Simulation summary

V₂WHfSi₄ (Pm) by PET-OMat-S (machine-learned potential) -> compression modulus 177 GPa